{"formula": "LaZn₃Si₂", "sg": "No. 191", "xc": "PET-OMat-S (machine-learned potential)", "atomic volume [Å³ per atom]": 18.6}